DFT results

With r²SCAN, we obtain for a Zn atom (neighbours O at 1.84, 1.87 and 1.94 Å; nearest metal Ga at 2.71 Å; 2.36 Å from the defect) at an O vacancy (charge +2; the missing O was bonded to 1 In, 1 Ga and 1 Zn; nearest metals In at 2.3 Å, Zn at 2.4 Å, Ga at 2.7 Å, Zn at 2.9 Å and Zn at 3.5 Å) in low-density a-InGaZnO₄ model with ρ = 4.75 g·cm⁻³ (remark: such values missed their lab check; a learned potential made the glass; includes a lasting rearrangement of the glass) a C_Q (e²qQ/h) of ⁶⁷Zn of 50.4 MHz and an asymmetry parameter η of the electric field gradient tensor of 0.50.